threefold-coordinated Ge site (two Ge neighbors, one O neighbor) with Cl added to its dangling bond near the HfO2/Ge(001) boundary, 0.3 Å into the Ge from interface 2, the lower (001) face of Ge against HfO2
functional: HISS
remark: one site in one model; the site was built around H, so may be tight; a lower structure may be missing; not checked against measurements
ΔE_pass (molecular Cl2 reference, E_F at Ge midgap, negative if exothermic): -0.90 eV
energy change on passivation by HCl, giving off 1/2 H2, with the Fermi level at the centre of the germanium band gap (negative if energy is released): 0.12 eV

V_O with added Cl near the a-Al2O3/a-In3GaZn2O8 interface, 0.4 Å into the amorphous Al2O3 from interface 1
functional: HSE06 hybrid DFT
remark: one site in one model; a lower structure may be missing; not checked against measurements
reaction energy for defect passivation using Cl2 molecules as source or sink of atoms, Fermi level at the middle of the amorphous In3GaZn2O8 band gap (exothermic negative): 0.21 eV
ΔE_pass for HCl → passivated defect + 1/2 H2, E_F at midgap of a-In3GaZn2O8 (negative = exothermic): 1.19 eV

SiO2 on Si(001), Si dangling bond (backed by three Si, a model of the Pb1 centre) with added Cl near the interface, 0.7 Å into the Si from interface 2
functional: HISS
remark: one site in one model; the site was built around H, so may be tight; a lower structure may be missing; not checked against measurements
ΔE_pass (molecular Cl2 reference, E_F at Si midgap, negative if exothermic): -2.47 eV
energy change on passivation by HCl, giving off 1/2 H2, with the Fermi level at the centre of the silicon band gap (negative if energy is released): -1.45 eV

•Si≡O3 center with Cl added close to the SiO2/4H-SiC{0001} interface, 4.6 Å into the amorphous SiO2 from interface 1, the Si face, (0001), of 4H-SiC against SiO2
functional: r2SCAN meta-GGA
remark: one site in one model; the site was built around H, so may be tight; a lower structure may be missing; not checked against measurements
ΔE_r for passivation at E_F = (E_c + E_v)/2 of 4H-SiC (atoms exchanged with Cl2 molecules, negative = exothermic): -3.29 eV
passivation reaction energy (negative if exothermic) from HCl, releasing 1/2 H2 (Fermi level at mid-gap of 4H-SiC): -2.32 eV

V_O with added Cl near the a-Al2O3/a-InGa3Zn2O8 interface, 0.7 Å into the amorphous Al2O3 from interface 1
functional: r2SCAN meta-GGA
remark: one site in one model; a lower structure may be missing; not checked against measurements
reaction energy for defect passivation using Cl2 molecules as source or sink of atoms, Fermi level at the middle of the amorphous InGa3Zn2O8 band gap (exothermic negative): -0.36 eV
ΔE_pass for HCl → passivated defect + 1/2 H2, E_F at midgap of a-InGa3Zn2O8 (negative = exothermic): 0.61 eV

a Si dangling bond (backed by two Si and one O) with added Cl near the interface of Al2O3 on Si(001), 0.6 Å into the Si from interface 2, the lower (001) face of Si against Al2O3
functional: HISS
remark: one site in one model; the site was built around H, so may be tight; a lower structure may be missing; not checked against measurements
ΔE_pass (molecular Cl2 reference, E_F at Si midgap, negative if exothermic): -2.98 eV
energy change on passivation by HCl, giving off 1/2 H2, with the Fermi level at the centre of the silicon band gap (negative if energy is released): -1.96 eV

a Si dangling bond (backed by two O and one Ge) with added Cl near the interface of SiO2 on Ge(001), 1.1 Å into the amorphous SiO2 from interface 2
functional: HSE06 hybrid DFT
remark: one site in one model; the site was built around H, so may be tight; a lower structure may be missing; not checked against measurements
ΔE_pass (molecular Cl2 reference, E_F at Ge midgap, negative if exothermic): -2.08 eV
energy change on passivation by HCl, giving off 1/2 H2, with the Fermi level at the centre of the germanium band gap (negative if energy is released): -1.10 eV

V_O–2Cl complex near the interface of a-Al2O3 on a-InGaZnO4, 0.2 Å into the amorphous InGaZnO4 from interface 1
functional: r2SCAN meta-GGA
remark: one site in one model; a lower structure may be missing; not checked against measurements
reaction energy for defect passivation using Cl2 molecules as source or sink of atoms, Fermi level at the middle of the amorphous InGaZnO4 band gap (exothermic negative): -0.24 eV
energy of the passivation reaction with 2 HCl that releases H2 (negative = exothermic), E_F at midgap of amorphous InGaZnO4: 1.70 eV

an O vacancy with added Cl near the interface of amorphous Al2O3 on bixbyite In2O3(001), 5.2 Å into the amorphous Al2O3 from interface 1
functional: HSE06 hybrid DFT
remark: one site in one model; a nearby site is lower; a lower state of another sort isn't counted; a lower structure may be missing; not checked against measurements
passivation reaction energy with respect to Cl2 molecules, with the Fermi level at midgap of bixbyite In2O3 (negative = exothermic): -0.87 eV
passivation reaction energy (negative if exothermic) from HCl, releasing 1/2 H2 (Fermi level at mid-gap of bixbyite In2O3): 0.11 eV

O vacancy with added Cl near the interface of orthorhombic Hf0.5Zr0.5O2(100) on amorphous SiO2, 0.7 Å into the orthorhombic Hf0.5Zr0.5O2 from interface 1
functional: HISS
remark: one site in one model; not checked against measurements
passivation reaction energy (negative if exothermic) exchanging atoms with Cl2 molecules (Fermi level at mid-gap of orthorhombic Hf0.5Zr0.5O2): -0.17 eV
passivation reaction energy (negative if exothermic) from HCl, releasing 1/2 H2 (Fermi level at mid-gap of orthorhombic Hf0.5Zr0.5O2): 0.85 eV